Calculated properties

gaseous WCl2(NH2), name: amidodichlorotungsten by G0W0@ωB97X-D3(BJ)//ωB97X-D3(BJ) (remark: not checked against measurements) => binding energy of occupied level 13 counted down from the HOMO, degenerate levels counted once 17.4 eV, binding energy of occupied level 14 counted down from the HOMO, degenerate levels counted once 24.4 eV, binding energy of occupied level 15 counted down from the HOMO, degenerate levels counted once 27.0 eV
HfS2 in space group P-3m1 doped to 6.2×10²⁰ cm⁻³ with As on the S sublattice (2.08% of sites), neutral dopants periodically arranged in the layered bulk, cell fixed to the undoped r2SCAN+rVV10 one, spin-orbit interaction omitted by TASK on r2SCAN+rVV10 geometries (remark: not checked against measurements; the valence band edge is ill-defined) => theoretical mean energy of the second-lowest minority-spin in-gap impurity band relative to the VBM 0.88 eV, theoretical minimum of the second-lowest minority-spin dopant-induced band in the gap relative to the valence band maximum 0.83 eV, theoretical E_max of the second-lowest minority-spin gap-state band above the VB edge 0.92 eV, filled fraction of the second-lowest in-gap impurity band (minority spin) 0.0 %, localisation on As of the second-lowest minority-spin in-gap impurity band 37 %, projection of the second-lowest minority-spin in-gap impurity band onto the atoms adjacent to As 23 %
gas-phase dissociative ionization e⁻ + MgCp(SiH3) → MgCp + SiH3⁺ + 2 e⁻ by B2GP-PLYP-D3(BJ)//ωB97X-D3(BJ) (remark: not checked against measurements) => thermodynamic threshold (T = 0 K) 10.60 eV
AlP (F-43m) with Zn on 3.12% of the Al sites (7.6×10²⁰ cm⁻³), periodic array of neutral dopants, at the undoped r2SCAN lattice, no spin-orbit coupling by LAK on r2SCAN geometries (remark: not checked against measurements) => number of mobile holes per impurity atom 1